DFT results

According to DFT (r2SCAN), CuKCl₂F (I4/mcm) has an electron effective mass mn* (density of states) of 7.9 mₑ, a conduction band effective density of states Nc at 300 K of 5.6e+20 cm⁻³, an energy separation to the next conduction band of the same spin of 0.00 eV, a hole effective mass of 1.1 mₑ, a valence-band density-of-states effective mass of 1.4 mₑ and a valence-band effective DOS at 300 K of 4e+19 cm⁻³.
At the DFT (r2SCAN) level, CsSeF₆ (R3̄m) shows an electron effective mass mn* (density of states) of 4.7 mₑ, a conduction band effective density of states Nc at 300 K of 2.5e+20 cm⁻³, an energy separation to the next conduction band of the same spin of 0.05 eV, a valence-band density-of-states effective mass of 22 mₑ, a valence-band effective DOS at 300 K of 2.6e+21 cm⁻³ and an energy offset ΔE to the next same-spin valence band of 0.00 eV.